Crystal, Space group, Case, Method, Remark, Result
BiSbSTe₂, "R3m, no. 160", "two-dimensional crystal, 1 monolayer", PBE+D3, -, electron affinity 4.29 eV
ordered InAs₀.₈Sb₀.₂, "I-4m2, no. 119", "In-site Sn (Sn_{In}) (site 1 of 3), 10% Sn-doped", DFT-PBEsol, -, lattice constant a 4.387 Å; lattice constant c 30.85 Å; mean distance from the doped site to its 4 nearest neighbours 2.673 Å; change in volume per atom 1.454 %
CdPbSeTe(11-20) surface, "R3m, no. 160", thickness t = 6.5 Å, DFT-PBE, -, mean distance to the nearest neighbour 2.780 Å; distance between the film's outermost nuclei 5.304 Å; shortest distance between two atoms 2.645 Å
chalcopyrite GaAgSe₂, "I-42d, no. 122", "Se-site As (As_{Se}), 1-in-16 replacement", DFT-r2SCAN, -, net spin moment of the cell 0.997 μB; largest spin moment on one atom 0.232 μB
SnGe3O4, -, sheet, DFT (LDA), doubtful: it relaxed to a cell whose proportions differ from the given one's by over 8%, hole mass (harmonic mean over directions) 1.222 m_e
orthorhombic NiGe, Pnma, "(100) surface, 10.6 Å film", DFT-PBEsol, -, work function 4.69 eV
Pt4Te7S, P3, -, optB88-vdW, -, density of states within about 0.4 eV of the Fermi level 0.376 states/eV per atom
Pt₂SnS₃Se₃, -, "neutral vacancy on the S sublattice (V_{S}) (site 3 of 3) in a sheet, simulation box of 27 atoms", DFT-r2SCAN, doubtful, ionization potential 4.88 eV